First-principles data

low-density amorphous structure of InGaZnO<sub>4</sub> at 4.75 grams per cubic centimetre, O atom (bonded to 3 Ga; 2.63 Å from the defect) at an O vacancy holding one H (charge -1; as H on metal; the missing O was bonded to 2 In and 1 Ga; nearest metals Ga at 1.8 Å, In at 2.2 Å, Zn at 2.7 Å, Ga at 3.0 Å and In at 3.2 Å) | LAK on r2SCAN geometries (remark: such values missed their lab check; a learned potential made the glass; it may ionize in a larger cell; metals trap two of the electrons, and in HSE06 such forms are almost never as stable as charge +1) | ¹⁷O quadrupolar coupling constant C_Q 5.40 MHz